Calculated properties

DD-PBE0 on HSE06 geometries predicts that In-site Ni (NiIn) in c-In2O3 (charge 0, spin 1/2, on the In site with 6 O at a mean 2.18 Å, about Ci symmetry, nucleus: In with 6 O at 2.13 to 2.24 Å, 3.27 Å from the atom with the most spin, mean of 2 alike) (remark: the isotropic part lacks core polarization) has a ¹¹⁵In isotropic hyperfine constant of 9.33 MHz and an axial hyperfine parameter b for indium-115 (with A∥ = a + 2b) of 0.47 MHz.

DD-PBE0 on HSE06 geometries gives In-site W paired with an In vacancy defect (WIn–VIn) in ZnGaInO4 (P2/m, No. 10) (Ga and Zn ordered in rows, charge +1, spin 1/2, on the In site with 6 O at a mean 2.19 Å and the In site with 6 O at a mean 2.19 Å, about C1 symmetry, nucleus: In with 6 O at 2.09 to 2.28 Å, 2.23 Å from the atom with the most spin) (remark: the isotropic part lacks core polarization) a ¹¹⁵In isotropic hyperfine constant of -72.5 MHz and an axial hyperfine parameter b for indium-115 (with A∥ = a + 2b) of -2.10 MHz.